Computed values

crystal  system  method  remark  reacting H-C distance at the transition state [Å]  reacting Hf-O distance at the transition state [Å]  reacting O-H distance at the transition state [Å]  reacting Hf-C distance at the transition state [Å]
amorphous SiO₂ surface with an OH density of 4.1 nm⁻²  reaction O-H* + Hf(MeCp)2Me(OMe) → O-Hf(MeCp)2(OMe)* + CH4 (Hf(MeCp)2Me(OMe) = methoxo(methyl)bis(methylcyclopentadienyl)hafnium) at a full inhibitor layer of (dimethylamino)trimethylsilane (bound by SiMe3(NMe2) + H* → SiC3H9* + C2H7N; 2.8 per nm²), less one molecule per cell,, A = 1.45 nm² per cell  r²SCAN+rVV10  one patch of a glass that a learned potential made; the slab has a lower form  1.44  2.65  1.14  2.49